First-principles data

Crystal  Space group  System  Functional  Minimum optical phonon frequency ω<sub>min</sub> at the Γ point (imaginary modes negative) [cm⁻¹]
Cr<sub>4</sub>Fe  I4/m  -  MEAM (force field)  216.2
Y<sub>2</sub>C<sub>3</sub>N<sub>6</sub>  C2/m  -  PET-MAD-S 1.6 (machine-learned potential)  104.8
ZrGeO<sub>4</sub>  I4<sub>1</sub>/amd  -  DFT-PBEsol  98.95
CH6F6N3Bi  R-3m  -  rVV10  36.95
Ag7Al  I4/mmm  -  EAM (force field)  76.19
Sc<sub>4</sub>SbS<sub>2</sub>  Cmcm  -  PET-OMAD-S (machine-learned potential)  52.84
AuZn<sub>5</sub>  P-62m  -  PET-MAD-S 1.6 (machine-learned potential)  79.93
Ti<sub>3</sub>MoAl<sub>2</sub>  P-3m1  -  PET-OMAD-S (machine-learned potential)  134.8
Ga<sub>4</sub>Al<sub>3</sub>As<sub>7</sub>  P1  -  SevenNet-0+D3(BJ) (machine-learned potential)  75.11
IrPdNi5  Imm2, #44  -  PET-OMat-S (machine-learned potential)  75.38
AlB2-type HfB<sub>2</sub>  -  +3% strain along [0001], no Poisson relaxation  AM05  431.1
Sc3Pd4Zn2  C2/m  -  DFT-PBEsol  54.76